DFT results

Compound  Symmetry  System  Theory  Remark  Result  observed
Ni2O4Si spinel  -  -  GGA-PBE  -  magnetic moment per atom 0.00 Bohr magnetons per atom  -
BaF8Lu2  C2/m, No. 12  -  DD-r²SCANH with spin-orbit coupling  -  DD-r2SCANH minimum direct gap minus fundamental gap 0.11 eV  -
Gd2Mg2O14W3  C2, No. 5  -  r²SCAN+U  the magnetic order is undecided  magnetic moment per atom 0.67 Bohr magnetons per atom  -
B4Mo2Sc  Immm, No. 71  -  r²SCAN  -  magnetic moment per atom 0.00 Bohr magnetons per atom  -
Bi3Fe4LaO12  R3, No. 146  -  r²SCAN+U  -  calculated bandgap 2.42 eV  -
O4SZn  I-4, No. 82  -  r²SCAN  -  ρ 2.99 g/cm³; formation energy with respect to competing phases 15 meV per atom; cohesive energy per atom 4.18 eV per atom  O4SZn (Pnma): density = 3.8 g/cm³, cohesive energy = 2389 kJ/mol, or 4.1267 eV per atom (standard enthalpy of atomisation at 298 K)
Ba2ScGaS5  Ima2  -  r²SCAN  -  ρ 3.85 g/cm³; formation energy with respect to competing phases 32 meV per atom; cohesive energy per atom 4.82 eV per atom  -
Br6FeK2V  P21/c, No. 14  -  r²SCAN+U  -  magnetic moment per atom 0.70 Bohr magnetons per atom  -
In5Pt11  P2/m, No. 10  -  r²SCAN  -  ρ 17.08 g/cm³; formation energy with respect to competing phases 18 meV per atom; cohesive energy per atom 5.13 eV per atom; Fermi-level density of states 0.44 per eV per atom  -
B2Fe5MnTa2  P4/mbm, No. 127  -  GGA-PBE  -  maximum local magnetic moment 2.35 μB; saturation magnetic polarisation J_s 0.00 T; magnitude of the spin polarisation P at the Fermi energy 0.0 %; energy of the lowest non-ferromagnetic order relative to the ferromagnetic state -2 meV per magnetic atom  -
LiAlS2  I-42d  -  r²SCAN  -  ρ 2.06 g/cm³; formation energy with respect to competing phases -87 meV per atom; cohesive energy per atom 4.24 eV per atom  -
N2Ta2Tc  I4/mmm, No. 139  -  r²SCAN  -  E_f -1.09 eV per atom  -
Co3SbTe3Ti3  R3m, No. 160  -  r²SCAN+rVV10  -  magnetic moment per atom 0.00 Bohr magnetons per atom  -
BaAgSn  P63/mmc  -  r²SCAN  -  bulk modulus B_0 37 GPa  -
Li2WTcO6  R3  -  r²SCAN+U  -  volume 10.1 Å3/atom  -
BiNaO6Pt2  R-3, No. 148  -  a learned potential, on a structure that the potential relaxed and DFT didn't  -  MLIP-relaxed volume (no DFT relaxation) 13.72 Å3/atom; MLFF formation energy E_form of the MLFF-optimised structure without DFT re-optimisation -0.895 eV per atom; ML-potential decomposition energy (negative if stable, structure relaxed by the potential and not by DFT) 111 meV per atom  -
Ho3Hg  P63/mmc  -  r²SCAN  4f moments left out; the magnetic order is undecided  maximum local magnetic moment 0.21 μB; saturation magnetic polarisation J_s 0.10 T; magnitude of the spin polarisation P at the Fermi energy 49 %; energy of the lowest non-ferromagnetic order relative to the ferromagnetic state 0.0 meV per magnetic atom  -
Ac2HfTiO6  P21/c  -  r²SCAN  -  E_f -3.51 eV per atom  -
half-Heusler PdSnZr  -  -  r²SCAN with spin-orbit coupling  -  spin-orbit split-off energy Δ_SO (r2SCAN) 0.120 eV; r²SCAN spin-splitting energy ΔE at the VBM 2 meV; CBM spin splitting (r2SCAN) 4 meV; Rashba parameter at the conduction band minimum (r2SCAN) 0.20 eV Å; uniaxial spin fraction at the CB edge (r2SCAN) 50 %  -
TaN  P6/mmm  -  r²SCAN  -  E_f -0.88 eV per atom  formation enthalpy = -59 kcal/mol (B35 type, 298 K)
CoF6Mn2  C2/c, No. 15  -  r²SCAN+U  -  volume 11.1 Å3/atom  -
EuNaO5S  Cmme, No. 67  -  r²SCAN  -  E_f -2.20 eV per atom  -
LuPPt(10-10) slab  P-6m2, No. 187  -  r²SCAN  -  surface formation energy 1.63 J/m2  -
As4Ba3Zn2  C2/m, No. 12  -  r²SCAN+rVV10  -  magnetic moment per atom 0.00 Bohr magnetons per atom  -
BaO6Pa2  P4/mmm, No. 123  -  r²SCAN  -  magnetic moment per atom 0.00 Bohr magnetons per atom  -
Cd4Fe2O7Zn  C2/m, No. 12  -  r²SCAN+U  -  E_f -1.35 eV per atom  -
Bi2Sr3Te3  Pmm2, No. 25  -  r²SCAN  -  E_f -1.43 eV per atom  -
Co2O6Te  P2, No. 3  -  r²SCAN+U  -  ρ 6.49 g/cm³; formation energy with respect to competing phases 36 meV per atom  -
AsBe2CaP  P3m1, No. 156  -  r²SCAN  -  ρ 3.24 g/cm³; formation energy with respect to competing phases 6 meV per atom; cohesive energy per atom 3.99 eV per atom  -
Ca2N6Na  I4/mmm, No. 139  -  r²SCAN  -  volume 12.6 Å3/atom  -
AsCr2O7  P1, No. 1  metal: Li, role: cathode  r²SCAN+U  -  V_avg (vs. Li, lower cutoff 1.5 V) 3.53 V; Li storage capacity down to 1.5 V 392 mAh/g; ΔV/V (Li half-cell, discharged to 1.5 V) 10 %  -
K6Lu5O12V  P-3m1, No. 164  -  r²SCAN+U  -  volume 14.8 Å3/atom  -